Simulation summary

Crystal	Space group	Case	Method	Remark	Result
clean Pd(111)	-	surface Pd atom (bonded to 9 Pd, and to N of the adsorbate; 0.2 Å above the adsorbate-free surface's top heavy atom; one of 2 alike) beside the adsorbed product of the step Ti(NMe2)4 → Ti(NMe2)3* + NMe2*, at a coverage of 0.95/nm²	r²SCAN on r²SCAN+rVV10 geometries	the product may have lower forms	Bader charge of Pd (ground state) 0.12 e; Bader charge of Pd (with the core hole, counting its charge) 0.27 e; range of the initial-state Pd 3d5/2 shifts over the like atoms (highest less lowest) 0.34 eV
Rh	Fm$\bar{3}$m	(111) cleavage with Pd replacing Rh atoms at the fracture plane, Pd in the uncleaved crystal, Pd areal density 4.0 nm⁻², i.e. 1 per 4 primitive 2D cells, uncharged cell, interlayer spacing 2.19 Å at the cut	r²SCAN	r2SCAN probably overstates the clean faces' magnetism	Bader charge of Pd -0.07 e; shortest Pd-Rh distance 2.687 Å; expansion normal to the sheet 0.05 Å
HfN	Fm$\bar{3}$m	Pd$_\text{i}$ migration	r²SCAN	-	Bader charge of Pd (at the transition state) -0.16 e; magnetic moment of Pd (at the transition state) 0 μB; relaxation volume (at the transition state) 25.8 Å³; shortest Pd-N distance (at the transition state) 2.07 Å; shortest Pd-Hf distance (at the transition state) 2.30 Å
VN	P$\bar{6}$m2	single additional Pd atom, occupying a V site after displacing its V atom	r²SCAN	-	Bader charge of Pd 0.17 e; magnetic moment of Pd 0 μB; relaxation volume 23.1 Å³; shortest Pd-N distance 1.96 Å; shortest Pd-V distance 2.14 Å
Pd substituted at the Ta position in non-crystalline TaC	-	mean across local environments, one per site	r²SCAN	a learned potential made the glass	Bader charge of Pd -0.11 e; Bader volume of Pd 16.8 Å³; magnetic moment of Pd 0 μB; distance from Pd to its nearest atom 2.13 Å